Calculated properties

As2Gd5IO10 (C2/m), at 600 K | r2SCAN | lattice thermal conductivity (k_L): 1.5 W m-1 K-1 | κ_L (isotopically pure): 1.5 W m-1 K-1 | κ_lat (grain size 100 nm): 1.4 W m-1 K-1 | phonon thermal diffusivity: 0.59 mm²/s | isochoric heat capacity per unit volume: 2.53 MJ/(m³ K) | heat-capacity-weighted relative anharmonic linewidth (% of phonon frequency): 6.7
tolovkite (IrSbS) (P213), at 300 K | r2SCAN | lattice thermal conductivity (k_L): 23 W m-1 K-1 | κ_L (isotopically pure): 23 W m-1 K-1 | κ_lat (grain size 100 nm): 9.2 W m-1 K-1 | phonon thermal diffusivity: 11 mm²/s | isochoric heat capacity per unit volume: 2.01 MJ/(m³ K) | heat-capacity-weighted relative anharmonic linewidth (% of phonon frequency): 0.24
CeIS (Pbca), at 600 K | r2SCAN+rVV10 | lattice thermal conductivity along the a axis: 0.83 W m-1 K-1 | κ_L,b: 0.49 W m-1 K-1 | κ_L along c: 0.89 W m-1 K-1
low-temperature GeS2 (Fdd2), at 600 K | r2SCAN+rVV10 | lattice thermal conductivity along the a axis: 0.71 W m-1 K-1 | κ_L,b: 0.63 W m-1 K-1 | κ_L along c: 0.30 W m-1 K-1
AuCl4Rb (C2/c), at 300 K | r2SCAN+rVV10 | lattice thermal conductivity along the a axis: 0.51 W m-1 K-1 | κ_L,b: 0.44 W m-1 K-1 | κ_L along c: 0.42 W m-1 K-1
Ag2GeO6Te (P-31c), at 300 K | r2SCAN | lattice thermal conductivity along the a axis: 2.7 W m-1 K-1 | κ_L,b: 2.7 W m-1 K-1 | κ_L along c: 1.0 W m-1 K-1
CsS2Tb (R-3m), at 600 K | r2SCAN+rVV10 | lattice thermal conductivity (k_L): 1.8 W m-1 K-1 | κ_L (isotopically pure): 1.8 W m-1 K-1 | κ_lat (grain size 100 nm): 1.4 W m-1 K-1 | phonon thermal diffusivity: 1.3 mm²/s | isochoric heat capacity per unit volume: 1.42 MJ/(m³ K) | heat-capacity-weighted relative anharmonic linewidth (% of phonon frequency): 3.9
LaSe2 (P2_1/c), at 600 K | r2SCAN+rVV10 | lattice thermal conductivity along the a axis: 1.4 W m-1 K-1 | κ_L,b: 1.4 W m-1 K-1 | κ_L along c: 1.3 W m-1 K-1
AgCuF6Ga (C2/c), at 300 K | r2SCAN | lattice thermal conductivity along the a axis: 1.4 W m-1 K-1 | κ_L,b: 1.5 W m-1 K-1 | κ_L along c: 0.73 W m-1 K-1
Ba4Cu3O9Sn (Pm-3n), at 300 K | r2SCAN | lattice thermal conductivity (k_L): 3.6 W m-1 K-1 | κ_L (isotopically pure): 3.6 W m-1 K-1 | κ_lat (grain size 100 nm): 2.7 W m-1 K-1 | phonon thermal diffusivity: 1.5 mm²/s | isochoric heat capacity per unit volume: 2.38 MJ/(m³ K) | heat-capacity-weighted relative anharmonic linewidth (% of phonon frequency): 2.6
Y3NbO7 (C2221), at 300 K | r2SCAN | lattice thermal conductivity along the a axis: 2.0 W m-1 K-1 | κ_L,b: 2.0 W m-1 K-1 | κ_L along c: 2.8 W m-1 K-1
CoNOZn (P4/nmm), at 300 K | r2SCAN | lattice thermal conductivity along the a axis: 22 W m-1 K-1 | κ_L,b: 22 W m-1 K-1 | κ_L along c: 13 W m-1 K-1